Computed values

thermal ALD of NiAl on Al/Ni-terminated NiAl(110) from Ni(dmap)2, then Al(CH3)3, then H2, doses: 10 Pa for 2 s then 100 Pa for 10 s then 100 Pa for 10 s, with 5 s purges, dmap: 1-dimethylamino-2-propoxide; a mean-field microkinetic model on optB88-vdW//rev-vdW-DF2 (worse than guessing on published processes) (remark: this model missed its lab check; growth from the precursor alone may be false; the model has no sink for the precursor's carbon, so any that stays limits growth; saturation is unsure, as dense layers rebuild the surface; self-limited growth, off the film's composition, with solid C favoured); net Al GPC at 100 °C 0.00 atoms/nm²; net Ni GPC at 100 °C 0.85 atoms/nm²
thermal ALD of CuAl2 on Al-terminated θ-CuAl2(001) from [Cu(Me-amd)]2, then AlCl3, then H2, doses: 10 Pa for 2 s then 100 Pa for 10 s then 100 Pa for 10 s, with 5 s purges, Me-amd: N,N'-dimethylacetamidinate; a mean-field microkinetic model on RPBE//rev-vdW-DF2 (worse than guessing on published processes) (remark: this model missed its lab check; growth from the precursor alone may be false; the precursor already loosens a ligand as it lands; the model has no sink for the precursor's carbon, so any that stays limits growth; saturation is unsure, as dense layers rebuild the surface; no growth of CuAl2, with solid C favoured; that may be false, as this functional puts deposition too far uphill); net Al GPC at 300 °C 0.00 atoms/nm²; net Cu GPC at 300 °C 0.0088 atoms/nm²
thermal ALD of Ni2Al3 on Al-terminated Ni2Al3(10-11) from Ni(iPr-amd)2, then Al(CH3CH(CH2)CH3)3, doses: 10 Pa for 2 s then 100 Pa for 10 s, with 5 s purges, iPr-amd: N,N'-diisopropylacetamidinate; a mean-field microkinetic model on rev-vdW-DF2 (worse than guessing on published processes) (remark: this model missed its lab check; the precursor already loosens a ligand as it lands; the model has no sink for the precursor's carbon, so any that stays limits growth; saturation is unsure, as dense layers rebuild the surface; the cycles deposit an excess of the co-reactant's metal, off the film's composition, with solid AlN favoured; the co-reactant alone keeps depositing its own metal); net Al GPC at 300 °C 280 atoms/nm²; net Ni GPC at 300 °C 0.32 atoms/nm²